Simulation summary

La2Cu3MnGe4 in P-4m2; HSE06; density of states within about 0.4 eV of the Fermi level: 0.223 states/eV per atom; spin polarisation near the Fermi level: 19.03 %; largest spin moment on one atom: 4.210 μB
LiZr₃ intermetallic in #139; HSE06; density of states within about 0.4 eV of the Fermi level: 0.891 states/eV per atom